Computed values

Calculations on a nanosheet of orthorhombic CoC4N2H4Cl2 [Cmmm] (1 layer) with r²SCAN+rVV10 yield a CBM depth below vacuum of 4.4 eV. With r²SCAN+SOC, we obtain for the rhombohedral Cs4BeP2 (11-20) surface [R-3m] (14.9 Å film) a CBM depth below vacuum of 1.3 eV. With r²SCAN+rVV10, we obtain for the (001) surface of orthorhombic CsMnO4 [Pnma] (4.0 Å film) a CBM depth below vacuum of 5.0 eV. With MS1, we obtain for the monoclinic La2AuP2O (110) surface [C2/m] (4.0 Å film) a CBM depth below vacuum of 2.5 eV.